DFT (LDA) run on HfVS4 (P2/m) (remark: doubtful: it includes the strain energy of another functional's geometry) finished: ΔH_f = -1.25 eV per atom
DFT-r2SCAN run on CaSnS2 (P4/nmm), started as P21/m finished: ΔH_f = -1.41 eV per atom
DFT-r2SCAN run on MgCd4SSe4 (R3m) finished: ΔH_f = -0.91 eV per atom
PET-MAD-S 1.6 (machine-learned potential) run on B7NP6 (I-4m2) finished: ΔH_f = -0.40 eV per atom
BLYP run on K2NbRuO6 (Fm-3m) (remark: doubtful: it includes the strain energy of another functional's geometry) finished: ΔH_f = -2.02 eV per atom
DFT (LDA) run on Hf4AgZn (P4/mmm) (remark: doubtful: it includes the strain energy of another functional's geometry) finished: ΔH_f = -0.14 eV per atom
DFT-PBEsol run on Ag2Bi2SeTe3 (C2/m) finished: ΔH_f = -0.13 eV per atom
LAK run on Ba4Pb3O10 (I4/mmm) (remark: doubtful: it includes the strain energy of another functional's geometry) finished: ΔH_f = -2.10 eV per atom